Simulation summary

crystal  space group  system  theory  remark  result
In3BN2P2  #6  lattice parameters set to Ga3BN2P2 values  rSCAN  -  density of states within about 0.2 eV of the Fermi level 0.045 states/eV per atom
SnCaKRbO4  #10  (001) biaxial strain, ε = -3%  DFT-HSE06  -  calculated smallest direct gap 4.033 eV
CuGePSe  #160  -  OFR2  -  formation energy -0.17 eV per atom
cerium copper germanide (CeCuGe)  #194  -  DFT-PBEsol  without LO-TO splitting  highest zone-center phonon 236 cm⁻¹
Pt2GeSi  Cm  -  DFT-PBEsol  -  volume 16.6 Å³ per atom
Sc-Cu-Ag compound ScCuAg2  #99  -  DFT (LDA)  -  density of states within about 0.2 eV of the Fermi level 0.446 states/eV per atom; mean Fermi velocity 5.344 10⁵ m/s
molybdenum sulfide (MoS3)  #74  +2% biaxial strain parallel to (001), zero out-of-plane strain  DFT-HSE06  without LO-TO splitting  highest zone-center phonon 457 cm⁻¹
Cs3KI4  Cmmm  -  DFT (LDA)  -  formation energy -2.06 eV per atom
Ba-Cu-Ga compound BaCu2Ga  #166  -  DFT (LDA)  -  density of states within about 0.2 eV of the Fermi level 0.520 states/eV per atom; mean Fermi velocity 5.605 10⁵ m/s
In2AlGaS4  Cm  -  DFT-HSE06  -  calculated smallest direct gap 2.030 eV
Y-Lu-Zn-In compound YLuZnIn  #139  -  DFT-PBEsol  -  volume 22.8 Å³ per atom
SrMoF6  I4/m  -1% uniaxial strain along [110]  DFT-r2SCAN  doubtful: the cells may differ in a second way, such as a distortion that only some of them made, so their differences needn't come from the stated change  energy relative to the unstrained cell -17.80 meV/atom